DFT results

Crystal	Space group	System	Method	Remark	Result
niobium disilicide	P6222	C40 structure, uniaxial tension along [0001], all other stress components relaxed	DFT (r2SCAN)	past the first instability in r2SCAN	[2-1-10] lateral strain at a longitudinal tensile strain of 17.5% -2.5 %; [2-1-10] lateral strain at a longitudinal tensile strain of 20% -2.8 %; [2-1-10] lateral strain at a longitudinal tensile strain of 22.5% -3.1 %
gas-phase protonolysis TS for PtF6 + HCl → PtClF5 + HF	-	triplet PES, step 1/2	ωB97X-D3(BJ)	-	r(H–F) for the bond made in the reaction 2.16 Å; bond order (Mayer) of the H–F bond formed on going from reactants to products 0.00
Ag/α-quartz SiO2(0001) (single adatom, bare siloxane-terminated surface)	-	-	HSE06+D3(BJ)//r2SCAN+rVV10	the same calculation in r2SCAN+rVV10 missed its lab check on metal adatoms	adsorption energy referenced to the isolated gas-phase atom (negative if bound) -0.259 eV
amorphous In-Ga oxide (In:Ga = 3:1)	-	In atom (bonded to 6 O at 2.11 to 2.29 Å) (the higher in coupling of 2 such), defect-free, quenched sample 5	LAK on r2SCAN geometries	such values missed their lab check, which had only other elements; a learned potential made the glass; the sign means little, as η is near 1	¹¹⁵In NQCC (C_Q) 150 MHz
bare hexagonal La2O3(0001)	-	N atom (bonded to 2 C and Si, and to La of the surface; one of 2 alike) of intact adsorbed SiMe2(NMe2)2, coverage 0.83 per nm²	r2SCAN ΔSCF on r2SCAN+rVV10 geometries	not checked against measurements	N 1s core-level shift in the initial-state approximation, referenced to N bonded to 2 C and Si in gaseous Me2Si(NMe2)2 -0.22 eV
rhombohedral perovskite lanthanum aluminum oxide	-	oxygen vacancy defect next to a nitrogen atom occupying an oxygen lattice site, C1 geometry, q = +3	PBEsol at r2SCAN's lattice	-	N–O bond length at the defect 1.600 Å
α-calcium difluoride	-	fluorine vacancy defect next to an oxygen atom occupying a fluorine lattice site, charge -1, C2v symmetry, atom: the defect's O, with 4 Ca as neighbours	DFT (r2SCAN)	-	on-site force constant along the stiffest axis (all other atoms fixed) 10.8 eV/Å²; middle eigenvalue of the on-site force-constant matrix with all other atoms held fixed 9.85 eV/Å²; smallest eigenvalue of the on-site force-constant matrix with all other atoms held fixed 8.81 eV/Å²
F elimination from adsorbed RhF6 to adsorbed RhF5 on Si-terminated RhSi(011) (MnP-type, lattice axes b < a < c) carrying 12.6 H/nm²	-	surface cell area 1.58 nm²	rev-vdW-DF2	this method missed its lab check on clean surfaces' barriers; it may split as it lands	activation energy from the adsorbed reactant 0.16 eV
Zn solute at the Σ7(321)[-111] STGB of fcc Ir	-	1 solute atom per 0.83 nm²	DFT (r2SCAN)	only its sign was checked against measurements	Rice-Wang ΔW_sep per solute, most favorable free-surface site on either side of the fracture (< 0 embrittling) -1.38 eV; change in ideal work of separation per area, solute in its most stable free-surface site on either side -0.27 J/m^2
gas-phase protolysis Ni(acac)2 + (CH3)3CNH2 → Ni((CH3)3CNH)(acac) + Hacac	-	Hacac: acetylacetone (enol), acac: acetylacetonate	ωB97X-D3(BJ)	a ground state's spin is unsure	reaction entropy ΔSr (298 K, 1 bar) 10.4 J/(mol K); ΔZPE of reaction -2.2 kJ mol⁻¹
a-In2O3	-	O atom (bonded to 4 In; 3.43 Å from the defect) at an O vacancy holding one H (charge +1; as H on metal; the missing O was bonded to 4 In; nearest metals In at 2.1 Å, In at 2.1 Å, In at 2.4 Å, In at 2.5 Å and In at 3.5 Å)	DFT (r2SCAN)	such values missed their lab check; a learned potential made the glass	NQCC C_Q for ¹⁷O 1.21 MHz; quadrupolar asymmetry 0.80
divanadium nitride	P-31m	interstitial boron (B_i) diffusion	r2SCAN+rVV10 on rescaled r2SCAN geometries	not checked against measurements; the lowest interstitial has a host atom off its site, which may take a high barrier to reach; in the undisturbed crystal it would dissolve less, bind to vacancies more strongly and perhaps move faster	Em in the (001) plane (w/o ZPE) 2.40 eV; energy barrier to diffusion parallel to the (001) plane with zero-point vibrational energy from r2SCAN 2.37 eV
β-ZrF4(100) plus one ZrF4 formula unit	-	ligand transfer F* + SiCl3(CH3) → Cl* + SiFCl2(CH3), which hands Cl to the added Zr atom (originally bonded to 6 F), 1.54 nm² surface cell	ωB97M-V//r2SCAN+rVV10	r2SCAN+rVV10 missed its lab check on barriers	E(TS) − E(adsorbed state) 0.63 eV; ΔETS (relative to the separated reactants) 0.09 eV; transition-state energy relative to the adsorbed products 0.87 eV; highest overall barrier between any state and a later state, with the desorption step counted 0.76 eV
amorphous 2:1:3 indium-gallium-zinc oxide	-	O atom (neighbours Zn at 1.87 Å (which has 3 O), Zn at 1.98 Å (4 O), Zn at 2.04 Å (4 O), Zn at 2.07 Å (5 O); 2.93 Å from the defect) at an O vacancy (charge +2; the missing O was bonded to 2 Ga and 1 Zn; nearest metals Ga at 1.4 Å, Zn at 2.2 Å, Ga at 2.5 Å, Zn at 2.7 Å and Zn at 2.8 Å), 1 eV smearing, energy calibration from the experimental ZnO peak position	LAK with a full core hole on r2SCAN geometries	such values missed their lab check; a learned potential made the glass; includes a lasting rearrangement of the glass	photon energy at which the O K-edge absorption cross section first reaches 0.25 Mb 531.96 eV; centre of gravity of the oxygen K-edge X-ray absorption spectrum over 528–548 eV 538.57 eV; O K-edge NEXAFS peak position (1st of 3) 533.4 eV; O K-edge absorption peak energy (2nd of 3 peaks) 535.8 eV; oxygen K-edge NEXAFS peak position (3rd peak out of 3) 543.5 eV
O diffusion in bulk bcc W	-	-	DFT (r2SCAN)	this method missed its lab check	energy of O in the substitutional position above its ground-state configuration there 0.28 eV; E(O_i) − E(most stable O state there) 0.00 eV
the reaction Al(C2H5)3* → Al(C2H5)2* + C2H5* on Al-terminated RuAl(100) precovered with 1.9 dmbd per nm²	-	1.61 nm² cell, dmbd: 2,3-dimethylbutadiene	RPBE//rev-vdW-DF2	the layer rearranges into a higher form than its reference, and a lower one may exist	transition-state level on the energy profile, with the gas-phase reactant as zero 2.53 eV
single antimony adatom supported on monolayer HfS2 in the 1T phase	-	-	rev-vdW-DF2	the same calculation in r2SCAN+rVV10 missed its lab check on barriers	activation energy for adatom hopping along the easiest direction 0.194 eV
MoO2Br2* → MoOBr2* + O* on Mo-precovered, Si-terminated tetragonal MoSi2(112) (19.4 Mo/nm²)	-	surface cell area 1.24 nm²	RPBE//rev-vdW-DF2	the barrier may be far too high, as the path may not begin at the reactant's lowest pose; the clean surface's value is doubtful	transition-state energy relative to that on the clean surface, both referenced to the gas phase -3.58 eV
perovskite BaTiO3 with 1 Sc substituting for Ti and 1 H interstitial per 8 formula units	-	lowest-energy configuration found, zero stress, space group P1, pseudocubic axes with a ≤ b ≤ c	PBEsol on r2SCAN+rVV10 geometries	not checked against measurements	avg. Ba Born effective charge (BEC, aa component) 2.78 e; mean Ba BEC along b 2.81 e; mean Z*cc(Ba) 2.78 e; avg. Ti Born effective charge (BEC, aa component) 6.23 e; mean Ti BEC along b 5.81 e; mean Z*cc(Ti) 5.57 e
bare θ-TaN(0001), ending in Ta	-	surface Ta atom (bonded to H and 3 N, and to O and C of the adsorbate; level with the adsorbate-free surface's top heavy atom) beside reacted acetic acid (split into C2H3O (on Ta), O (on Ta) and H (on Ta)), coverage 1.12 per nm²	PBEsol ΔSCF on r2SCAN+rVV10 geometries	its lab check passed, but had no case like this; the surface is metastable, as it has a lower form; other products may be lower	XPS chemical shift of Ta 4f7/2 from the substrate component -0.34 eV
W_Hf near the a-HfO2/a-SiO2 interface	-	a-HfO2 side, 0.3 Å from interface 2, site with 7 O nearest neighbors	hybrid DFT (HSE06)	one site in one model	net magnetic moment (spin only) in charge state -3 1 μB; W–O bond length, the shortest bond of the W atom, in charge state -3 2.035 Å; net atomic charge on the W atom from IAO population analysis, charge state -3 1.06 e; Hirshfeld spin on the main spin-bearing atom, W, q = -3 0.80 μB
a regular Si-Si bond with added 2 H near the interface of SiO2 on Si0.75Ge0.25(001) strained to Si	-	1.5 Å into the Si0.75Ge0.25 from interface 1	hybrid DFT (HSE06)	one site in one model; includes a wider rearrangement of the stack; its depth differs with its charge; not checked against measurements	reaction energy ΔE of passivation by atom exchange with H2 molecules, for a Fermi level in the middle of the Si0.75Ge0.25 band gap (ΔE < 0 if exothermic) 0.63 eV
the reaction MoH2(EtCp)2* + H* → MoH(EtCp)2* + H2* on Mo(110) precovered with 9.1 H per nm²	-	1.75 nm² cell	optB88-vdW//rev-vdW-DF2	the same calculation in rev-vdW-DF2 missed its lab check on clean surfaces' barriers; an adsorbate's ring lies on the surface, and has nearly left its metal; the barrier may be too high, as the path starts above the reactants' lowest state	Ea relative to separately adsorbed reactants 2.33 eV
a-SiCN:H with 21 at.% H (modeled as Si46N32C26H28)	-	one HCl molecule, at one cell's bottleneck, in a ring of 10 Si, 6 C and 4 N atoms, centred 1.77 Å from the nearest atom of the undisturbed glass, closest contact H to H 1.42 Å	r2SCAN on r2SCAN+rVV10 geometries	not checked against measurements; the glass is a bond-switching model; for the intact gas, which may also react with the glass	permeation energy barrier ΔE_perm (top of the easiest pathway through the glass, with the free gas as zero) 1.13 eV
the reaction Hf(NH)Br3* → HfNBr3* + H* on Hf/N-terminated HfN(100)	-	-	RPBE//rev-vdW-DF2	this method puts whole depositions too far uphill	ΔEr (each adsorbed species calculated separately) 0.24 eV
N vacancy with added OH near the interface of Si3N4 on the polar faces of GaN	-	1.4 Å into the GaN from its (0001) gallium-face interface with Si3N4 (interface 1)	hybrid DFT (HSE06)	one site in one model; a lower state of another sort isn't counted; the passivant doesn't stay bonded at the defect; not checked against measurements	OH binding energy (positive = bound), free-radical reference, Fermi level at the bottom of the GaN conduction band 5.25 eV
Hf(NEtMe)4 adsorbed on bare β-Si3N4(0001)	-	molecularly adsorbed at 0.67 per nm²	r2SCAN+rVV10	not checked against measurements; partly dissociated, with a bond stretched by over 18%; the surface is metastable, as it has a lower form	adsorbate binding energy Eb (more negative = stronger binding) -8.12 eV
hydroxylated anatase TiO2(001), with 4.7 terminal OH per nm²	-	Cl atom (bonded to Mo) of intact adsorbed MoO2Cl2, coverage 0.78 per nm²	HSE06 ΔSCF on r2SCAN+rVV10 geometries	its lab check passed, but had no case like this; the real surface's full reconstruction is left out	Cl 2p3/2 core-level binding energy (CLBE, from the surface's pre-adsorption vacuum level, aligned to one measured peak) 205.10 eV
bare Al(111)	-	surface Al atom (bonded to 8 Al, and to Co of the adsorbate; 0.1 Å below the adsorbate-free surface's top heavy atom; one of 2 alike) beside the adsorbed product of the step Co(C5H5)(CO)* → Co(C5H5)* + CO* (earlier: CoCp(CO)2 dissociates at its bond to CO), coverage 0.91 per nm²	PBEsol ΔSCF on r2SCAN+rVV10 geometries	its lab check passed, but had no case like this; the product may have lower forms	Al 2p3/2 core-level binding energy (CLBE, Fermi-level reference, aligned to one measured peak) 72.37 eV; XPS chemical shift of Al 2p3/2 from the substrate component -0.28 eV
pristine TiN(100)	-	C atom (in CH3; bonded to 3 H, and to Ti of the surface) of the adsorbed product of the step AlMe2Cl → AlMeCl* + Me*, θ = 0.86 nm⁻²	r2SCAN on r2SCAN+rVV10 geometries	the program warned about the relaxation's electronic state; the product may have lower forms	Bader atomic charge q(C) in the electronic ground state -0.32 e; final-state Bader charge of C, including the core-hole charge -1.21 e; adsorbate Bader electron gain in the core-hole state (overstates charge transfer) 0.58
pristine IrO2(110) surface	-	etch step CCl4(g) → CCl3 (on 1 Ir) + Cl (on 1 Ir), where the CCl3 is held only through its Cl, with no bond from its C to the surface (CCl4 breaking its C-Cl bond), 1.20 nm² surface cell	r2SCAN+rVV10	-	Cl-C separation at the saddle point (bond broken in the reaction) 2.40 Å; lower bound on the imaginary frequency of the transition state 128 1/cm
the gas-phase dissociative ionization e⁻ + W(NtBu)(NMe2) → W(NtBu) + NMe2⁺ (rearranged) + 2 e⁻	-	-	B2GP-PLYP-D3(BJ)//ωB97X-D3(BJ)	not checked against measurements; a ground state's spin is unsure; spin-contaminated	thermochemical reaction threshold ΔE(0 K) 9.24 eV